{"formula": "cubic GdRhTe", "sg": "F-43m", "xc": "r²SCAN+rVV10", "shear modulus G [GPa]": 47, "elastic modulus (E) [GPa]": 124}
{"formula": "orthorhombic PbDy4Te3", "sg": "Cmmm", "xc": "r2SCAN", "shear modulus G [GPa]": 36, "elastic modulus (E) [GPa]": 91}
{"formula": "Mg2GaCr3S8", "sg": "R-3m", "xc": "r²SCAN+rVV10", "shear modulus G [GPa]": 36, "elastic modulus (E) [GPa]": 94}
{"formula": "tetragonal Ni15Cu4Ga", "sg": "P4/mmm", "xc": "r2SCAN", "shear modulus G [GPa]": 86, "elastic modulus (E) [GPa]": 227}
{"formula": "triclinic Co3Cr4(PO4)6", "sg": "P-1", "xc": "r²SCAN+U", "shear modulus G [GPa]": 73, "elastic modulus (E) [GPa]": 187}
{"formula": "triclinic Ni5(SeO3)4Br2", "sg": "P-1", "xc": "r²SCAN+U", "shear modulus G [GPa]": 30, "elastic modulus (E) [GPa]": 78}
{"formula": "cubic MnRh2O4", "sg": "Fd-3m", "xc": "r²SCAN+rVV10", "shear modulus G [GPa]": 49, "elastic modulus (E) [GPa]": 136}
{"formula": "tetragonal Zr2MoPd", "sg": "P4/mmm", "xc": "r2SCAN", "shear modulus G [GPa]": 46, "elastic modulus (E) [GPa]": 125}